CdAg₂O₄ (No. 141); r2SCAN; mean atomic volume: 14 Å^3/atom
MgCe₆S₁₂ (No. 148); r2SCAN+rVV10; density: 4.42 g/cm^3; formation energy with respect to competing phases: 77 meV per atom; atomization energy per atom: 5.47 eV per atom; electronic density of states at the Fermi level N(EF): 1.14 per eV per atom
ScAlO3 perovskite (Pnma), temperature: 300; HSE06; lattice thermal conductivity along the c axis at 300 K (BTE, HSE06): 11.64 W/(m K)
orthorhombic calcium hafnate (No. 62); HSE06, of the electrons alone, at long wavelengths; optical anisotropy Δn: 0.012; refractive index n: 1.964